* cubic Rb4IF3 [Pm-3m, no. 221]: WC (remark: doubtful: it includes the strain energy of another functional's geometry) excess enthalpy over a mechanical mixture of Fm-3m RbI and Fm-3m RbF 255.6 meV atom⁻¹